| Compound | Symmetry | Case | Theory | Total magnetic moment difference (cell with one vacancy minus perfect cell) [μ_B] |
|---|---|---|---|---|
| CuAlSn2As4 | I-4 | neutral Cu vacancy | r2SCAN | 0.00 |
| Ce1 Fe1 Ge2 | P-1, #2 | point defect v_Fe^{×} | r2SCAN | 2.42 |
| AgMgInSe3 | Cm | neutral Ag vacancy | r²SCAN+rVV10 | 0.00 |
| Ag15 Cd4 O20 | R3c, #161 | point defect v_O^{×} | r2SCAN | 0.00 |
| La7Sc8ThO24 | P1 | neutral O vacancy | r2SCAN | 0.00 |
| Ge1 Sc1 Te3 | P-31m, #162 | point defect v_Ge^{×} | r²SCAN+rVV10 | 0.00 |
| AlGeSe | P-3m1 | neutral Se vacancy | r²SCAN+rVV10 | 0.00 |
| As2 Ba1 Co1 Ir1 | P4/nmm, #129 | point defect v_Ba^{×} | r2SCAN | 0.70 |